DFT results

* SrPdAgSb2 (space group P4/nmm): r²SCAN (remark: metallic, and in good metals electrons carry most of the heat) bulk modulus divided by modulus of rigidity 3.23, longitudinal sound velocity 3.66 km/s, transverse acoustic velocity 1.71 km/s, Debye velocity 1.93 km/s, θD 197 K, amorphous limit of the lattice thermal conductivity 0.47 W/mK
* scheelite-type CaMoO4: r²SCAN bulk modulus divided by modulus of rigidity 2.08, longitudinal sound velocity 5.70 km/s, transverse acoustic velocity 3.09 km/s, Debye velocity 3.45 km/s, θD 437 K, amorphous limit of the lattice thermal conductivity 1.2 W/mK [experimental value: longitudinal speed of sound = 5.634 km/s (293 K, Hill average from single-crystal elastic constants), transverse speed of sound = 3.06 km/s (293 K, Hill average from single-crystal elastic constants), Debye temperature = 432.8 K (298 K, from elastic constants, Hill average from single-crystal elastic constants, ultrasonic pulse)]